Calculated properties

Crystal, Theory, Remark, "E_TS − E_IS, with the adsorbed reactant as initial state [eV]"
HCOO(ads) → HCO(ads) + O(ads) on the Rh(100) surface, optB88-vdW//rev-vdW-DF2, the same calculation in rev-vdW-DF2 missed its lab check, 0.92